Computed values

Compound; Symmetry; Theory; Debye characteristic temperature from elastic data [K]
monoclinic CuScSTe; C2/m, monoclinic; SevenNet-l3i5+D3(BJ) (machine-learned potential); 257.4
orthorhombic Zr-Co-Sn compound Zr2Co2Sn; Cmmm, orthorhombic; r2SCAN; 331.1
monoclinic strontium antimonide SrSb3; C2/m, monoclinic; PBEsol; 166.6
triclinic NbZnLaCaO6; P1, triclinic; r2SCAN; 455.1
monoclinic strontium aluminum oxide SrAl2O4; P21/m, monoclinic; rigid-ion Morse (force field); 557.5
orthorhombic WTi2Ge2Si4; C222, orthorhombic; PBEsol; 598.1
Ti2PtCuAl4; Amm2; PBEsol; 391.3
Mg4Al; Immm; PBEsol; 424.4
Cd3Be3S2Se4; P3m1; PBEsol; 270.6
orthorhombic Ga5PSb4; Imm2, orthorhombic; PET-MAD-S 1.6 (machine-learned potential); 276.2
tetragonal strontium calcium oxide SrCaO2; I41/amd, tetragonal; rigid-ion Morse (force field); 458.1
orthorhombic hafnium aluminum silicide Hf2AlSi2; Immm, orthorhombic; SG4; 409.8
tetragonal copper cadmium chloride Cu2CdCl4; P-42m, tetragonal; PBEsol; 162.9
tetragonal Sc-Rh-Cu compound ScRh2Cu; P4/mmm, tetragonal; BEEF-vdW; 332.7
Ba4AsSbBr2; P2/m; PET-MAD-S 1.6 (machine-learned potential); 171.8
monoclinic indium gallium nitride In2GaN3; Pm, monoclinic; GFN1-xTB (tight binding); 327.7